Computed values

Ti adatom on a free-standing InSe monolayer containing a single top-layer Se vacancy, where the adatom comes to rest from above, 2D periodic sheet model with 63 atoms by HSE06+rVV10 on r2SCAN+rVV10 geometries -> E_HOMO vs. vacuum level on the side with the atom -5.21 eV, LUMO level, with the atom-side vacuum level as zero -3.92 eV
CaCdGe (P-62m), cell and coordinates from the r²SCAN meta-GGA by LAK + Boltzmann transport with a constant mean free path (remark: the same calculation in r2SCAN missed its lab check; its Fermi surface is small, so slight doping could change this greatly; a component's sign depends on the scattering that is assumed) -> low-field Hall coefficient R0 for H ∥ a at T = 295 K 230 ×10⁻¹⁰ m³/C, normal Hall coefficient at 295 K in a weak magnetic field parallel to c (negative for n-type conduction) -540 ×10⁻¹⁰ m³/C, directionally averaged low-field Hall coefficient R0 at T = 295 K -26.5 ×10⁻¹⁰ m³/C
the gas-phase reaction AsH2(OEt) → AsH3 + MeCHO by CCSD(T)//PBE0-D3(BJ) (remark: not checked against measurements) -> ΔrH(298 K) 38.5 kJ mol⁻¹
monoclinic zirconia, Te on the O site (Te_O), O site with Zr coordination number 3 and average bond distance 2.09 Å, supercell moment 0 μB for charge +2, 1 μB for charge +1, metastable atomic arrangement for charge +1 by HISS (remark: it has rearranged away from the named sites; one charge is never the lowest (negative U)) -> ΔQ (+2/+1) 4.41 amu^½ Å, maximum ionic displacement between the +2 and +1 charge states 0.39 Å
Σ7(321)[-111] symmetric tilt GB of CsCl-type RuAl with Si replacing Ru, areal solute density 3.0 atoms/nm² by LAK + Landauer transport (remark: the same calculation in r2SCAN missed its lab check on pure metals' clean boundaries; the solute changed the boundary's structure; may not be converged) -> RA_doped − RA_clean 0.69 fΩ m², resistance–area product (RA) 1.87 fΩ m², 1 − T̄ (T̄ = mean electron transmission probability) 71.9 %, areal Landauer conductance 0.3839 ×10¹⁵ S/m²
CH3NCH* → CH3N* + CH* on Si-terminated C54-TiSi2(111) by optB88-vdW//rev-vdW-DF2 (remark: not checked against measurements) -> reaction energy E_rxn, non-interacting separate adsorbates -0.39 eV
amorphous phase of In-Ga-Zn-O with 5:1:6 cation stoichiometry, O atom (bonded to 3 In and 1 Ga; 3.42 Å from the defect) at an O vacancy (charge +2; the missing O was bonded to 2 In and 2 Zn; nearest metals Zn at 1.9 Å, In at 2.2 Å, In at 2.3 Å, Zn at 2.6 Å and Ga at 3.2 Å) by HSE06 on r2SCAN geometries (remark: such values missed their lab check; a learned potential made the glass; the sign means little, as η is near 1) -> ¹⁷O quadrupole coupling C_Q (eQV_zz/h) -1.72 MHz
low-density non-crystalline InGaZnO4 (mass density 5.24 g/cm³), Ga atom (neighbours O at 1.84, 1.87, 1.88 and 1.94 Å; nearest metal Zn at 3.05 Å; 3.89 Å from the defect) at an O vacancy (charge +1; the missing O was bonded to 2 Ga and 1 Zn; nearest metals Ga at 1.8 Å, Ga at 1.8 Å, Zn at 2.1 Å, Zn at 2.9 Å and Zn at 3.6 Å) by r²SCAN (remark: a learned potential made the glass; the structure isn't a minimum in HSE06; this form is never the stable one in HSE06) -> s contribution to the local spin moment in the PAW sphere 0.005 electrons, p-electron spin moment of the atom within its PAW sphere 0.004 electrons, d-orbital spin population in the atom's PAW sphere 0.001 electrons
pristine W(110), ordered monolayer of the thiol C6H5F9S (R-SH → RS* + ½ H2, R = 1H,1H,2H,2H-perfluorohexyl), 2.36 molecules/nm², 1 per cell by optB88-vdW on rev-vdW-DF2 geometries (remark: not checked against measurements; noisy by about 0.05 eV) -> work function of the bare surface 5.06 eV
MgHg2 (I4/mmm), r2SCAN structure by r2SCAN + SOC + Boltzmann transport with a constant mean free path (remark: the same calculation in r2SCAN missed its lab check; a component's sign depends on the scattering that is assumed) -> low-field Hall coefficient R0 for H ∥ a at T = 295 K 0.583 ×10⁻¹⁰ m³/C, normal Hall coefficient at 295 K in a weak magnetic field parallel to c (negative for n-type conduction) -1.80 ×10⁻¹⁰ m³/C, directionally averaged low-field Hall coefficient R0 at T = 295 K -0.211 ×10⁻¹⁰ m³/C
HfCl4 adsorbed on bare Si(100), with buckled dimers (p(2×2)), coverage 0.85 per nm², intact by r2SCAN+rVV10 (remark: this method missed its lab check; at best metastable, as a reacted form is lower in r2SCAN+rVV10) -> ΔE_ads (negative means binding) -1.61 eV
Ni5Al3 (Cmmm), with b the longer of the a and b axes by GGA-PBEsol (remark: not checked against measurements) -> Sharvin conductance per unit area through the (001) plane 0.662 ×10¹⁵ S/m², Sharvin conductance per unit area through the (100) plane 0.657 ×10¹⁵ S/m², Sharvin conductance per unit area through the (010) plane 0.469 ×10¹⁵ S/m², Sharvin conductance per unit area through the (110) plane 0.585 ×10¹⁵ S/m², Sharvin conductance per unit area through the (101) plane 0.648 ×10¹⁵ S/m², Sharvin conductance per unit area through the (011) plane 0.634 ×10¹⁵ S/m²
polar orthorhombic (Pca21) HfO2 with Pr on 12.5% of the cation sites and compensating vacancies on 3.12% of the O sites, stress-free, one quasi-random Hf28Pr4O62 cell, single domain, axis 1 the long one and 3 along the polarization as counted from fluorite by HSE (remark: not checked against measurements; the polar phase is strongly distorted) -> piezoelectric strain coefficient d33 -0.7 pm/V, piezoelectric strain coefficient d31 -2.0 pm/V, piezoelectric strain coefficient d32 -1.0 pm/V, piezoelectric strain coefficient d15 1.2 pm/V, piezoelectric strain coefficient d24 7.8 pm/V, d33,f (clamped film, along c) -1.45 pm/V
encounter complex of RhCl(PF3) and HI en route to the oxidative-addition product RhHClI(PF3) in the gas phase, total spin 1 by ωB97M-V//ωB97X-D3(BJ) (remark: not checked against measurements) -> ΔH(298 K) relative to separated reactants -49.7 kJ mol⁻¹
H-free amorphous silicon oxycarbide with 9 at.% C (Si42C10O64 model), reaction Si-C + HF → Si-F + H-C of one molecule with one Si-C bond, at one 1.98 Å bond picked for a low product, with the attacked Si bonded to 3 O and 1 C, and the leaving C to 4 Si at angles of 108°, 108° and 120° to the bond by r2SCAN on r2SCAN+rVV10 geometries (remark: barely checked against measurements; the glass is a bond-switching model; probably about 0.2 eV too low, to judge by coupled cluster on molecules) -> TS energy (relative to the isolated molecule and bare glass) 1.57 eV, activation energy relative to the molecule's lowest-energy state next to the bond 2.05 eV
amorphous phase of In-Ga-Zn-O with 2:3:1 cation stoichiometry, Ga atom (bonded to 5 O; 4.00 Å from the defect) at an O vacancy (charge +2; the missing O was bonded to 1 In and 2 Ga; nearest metals Ga at 2.2 Å, In at 2.3 Å, Ga at 2.4 Å, Ga at 3.4 Å and Zn at 3.5 Å) by r²SCAN (remark: such values missed their lab check; a learned potential made the glass) -> ⁷¹Ga quadrupole coupling constant (C_Q) 24.5 MHz, asymmetry parameter of the nuclear quadrupole interaction 0.40